Calculated properties

Task: estimate the DFT-PBEsol result for a (100)-oriented surface of TiCoNiZn (space group I-4m2) (3.8 Å film).
Answer: surface energy 2.3 J/m²

Q: What does DFT-r2SCAN give for a (100)-oriented surface of HfNb2Ga2 (space group P4/mbm) (10.5 Å film)?
A: The surface energy is 2.6 J/m².

Q: What does DFT-HSE06 give for a (100)-oriented surface of Ti4Mo3 (space group C2/m) (9.5 Å film) (remark: doubtful: it includes the strain energy of another functional's geometry)?
A: The surface energy is 2.7 J/m².

Q: What does HISS give for a (110)-oriented surface of TiRhCoZn (space group F-43m) (6.2 Å film) (remark: doubtful: it includes the strain energy of another functional's geometry)?
A: The surface energy is 2.6 J/m².

Q: What does HISS+SOC give for a (10-10)-oriented surface of Sc2GeS (space group R-3m) (4.3 Å film) (remark: doubtful: it includes the strain energy of another functional's geometry)?
A: The surface energy is 1.2 J/m².

Task: estimate the DFT-HSE06 result for a (001)-oriented surface of EuPtGe (space group P213) (12.9 Å film) (remark: doubtful: it includes the strain energy of another functional's geometry).
Answer: surface energy 1.2 J/m²

Q: What does SevenNet-l3i5 (machine-learned potential) give for a (010)-oriented surface of Rh2O3(II)-type Ga2O3 (5.0 Å film)?
A: The surface energy is 1.3 J/m².

Q: What does r2SCAN+D4 give for the (010) surface of In3BAs2Sb2 (space group Cm) (4.2 Å film) (remark: doubtful: it includes the strain energy of another functional's geometry)?
A: The surface energy is 0.5 J/m².